Simulation summary

formula; symmetry; case; functional; result; measured
tetragonal Al3CaSr2; P4/mmm; -; PBEsol; formation energy per atom -0.1 eV per atom; -
orthorhombic AlMo3Ni3Ti5; Cmm2; -; MACE-MPA-0 (machine-learned potential); formation energy per atom -0.3 eV per atom; -
orthorhombic NbTa2V2; Amm2; -; PET-MAD-S 1.6 (machine-learned potential); V/N 16 Å³ per atom; -
zinc-blende BeSe; F-43m; +1.5% shear strain between [001] and [110]; HSE06; computed energy gap 3.5 eV; unstrained BeSe (F-43m): band gap 4.0 eV
tetragonal SrZn4; I4/mmm; -; r²SCAN; "ρ_calc 5.967 g/cc; avg. NN distance rNN 2.602 angstrom; unit cell dimension a 6.258 angstrom; cell length c 4.962 angstrom; average Zn-site bond length (10 nearest neighbors) 2.957 angstrom"; -
tetragonal Au2GeHgTe4; I-42m; -; PBEsol; V/N 31 Å³ per atom; -
hexagonal CsScTe2; P63/mmc; -; PBEsol; "elastic modulus C13 20.73 GPa; elastic modulus C33 64.27 GPa; elastic modulus C44 21.37 GPa; νH 0.258; longitudinal sound speed in the polycrystalline material 3.296 km s⁻¹; shear sound speed (polycrystalline) 1.883 km s⁻¹"; -
rhombohedral Br6KNaPb2; R3; -; PBEsol; "hole effective mass (harmonic mean over directions) 0.520 mₑ; shear modulus (VRH average) 5.35 GPa; Hill-averaged Young's modulus 14.73 GPa; elastic modulus C11 26.90 GPa; elastic modulus C12 17.41 GPa"; -